Compound; Space group; System; Theory; Electronic density of states near the Fermi level (within about 0.4 eV) [states/eV per atom]
Zr4PtSi; P4/mcc; -; GGA-PBEsol; 1.004
α-Sn; -; substitutional Ir impurity (Ir(Sn)), 1-in-32 replacement; GGA-PBEsol; 0.233
AlCuPt₂; P4/mmm; substitutional Li impurity at the Pt site (Li(Pt)), 1-in-16 replacement; r2SCAN+SOC; 0.214
C₁₂Nb₇P₂Ta₇V₇; R3; long dopant–dopant distance; GGA-PBEsol; 0.489